Formula, Symmetry, Functional, Result
HfAgAu2, Fm-3m, DFT-r2SCAN, average net Bader charge per Hf atom 1.91 e; average net Bader charge per Ag atom -0.02 e; average net Bader charge per Au atom -0.94 e
Ga4La9, "I4/m, #87", DFT-r2SCAN, K0 40 GPa
Ag2As2O7, "Fd-3m, #227", DFT-r2SCAN, formation energy from the elements -0.8 eV atom⁻¹
AuYBaSe3, "Pnma, #62", r²SCAN+rVV10, minimum gold–selenium bond distance d_min 2.64 Å; minimum yttrium–selenium bond distance d_min 2.83 Å; minimum barium–selenium bond distance d_min 3.23 Å
MnNa2RbBr6, "P1, #1", r²SCAN+U+rVV10, energy separation between the spin-up and spin-down valence band maxima 0.06 eV; opposite-spin CBM relative to the overall CBM 3.02 eV
GaPdHo, "Pnma, #62", DFT-r2SCAN, elastic modulus c11 132 GPa; elastic modulus c12 70.7 GPa; elastic modulus c13 86.2 GPa; elastic modulus c22 179 GPa; elastic modulus c23 97.2 GPa; elastic modulus c33 160 GPa
Zr4PtCu, P4/mmm, DFT-r2SCAN, CIELAB lightness L* 82; CIELAB red-green coordinate a* 0.00; yellowness (b*) 2; CIELAB chroma 2
Nb5Pt4Au, P4/mmm, DFT-r2SCAN, Fermi-level density of states g(EF) in the presence of SOC 0.58 per eV per atom
La3B2N4, "Immm, #71", DFT-r2SCAN, reflectance (λ = 450 nm) 23 %; reflectance (λ = 550 nm) 22 %; reflectance (λ = 633 nm) 20 %; reflectance (λ = 650 nm) 20 %
Na2UPuS4, P2/m, DFT-r2SCAN, magnitude of ms(U) with SOC 2.32 μB; magnitude of ms(Pu) with SOC 4.67 μB; net spin moment with SOC 7.73 μB per formula unit
ZnPtCa, "Pnma, #62", DFT-r2SCAN, elastic modulus c11 124 GPa; elastic modulus c12 56.2 GPa; elastic modulus c13 60.1 GPa; elastic modulus c22 129 GPa; elastic modulus c23 90.1 GPa; elastic modulus c33 123 GPa
C30H24CoN4O8, "P-1, #2", r²SCAN+rVV10, mean Bader basin volume V_Bader of N 12.7 Å^3; mean Bader basin volume V_Bader of H 5.2 Å^3; mean Bader basin volume V_Bader of Co 9.2 Å^3; mean Bader basin volume V_Bader of C 9.5 Å^3; mean Bader basin volume V_Bader of O 16.7 Å^3
GaFeCo2, "Fm-3m, #225", DFT-r2SCAN, Co 3d orbital occupancy per atom 7.9; centre of gravity of the occupied Co 3d states with respect to the Fermi energy -2.03 eV; Fe 3d orbital occupancy per atom 6.6; centre of gravity of the occupied Fe 3d states with respect to the Fermi energy -3.15 eV; Ga 4s orbital occupancy per atom 1.3; centre of gravity of the occupied Ga 4s states with respect to the Fermi energy -7.74 eV
V2SmRb3O8, "P-3m1, #164", DFT-r2SCAN, ab-plane effective electron mass 1.2 mₑ; effective electron mass in the c direction 3.1 mₑ
SrLaMnO4, I4mm, r²SCAN+U, O 2p orbital occupancy per atom 5.0; centre of gravity of the occupied O 2p states with respect to the Fermi energy -3.61 eV
Ir3ZrCa2, "P6_3/mmc, #194", DFT-r2SCAN, mean atomic volume 19 Å³ per atom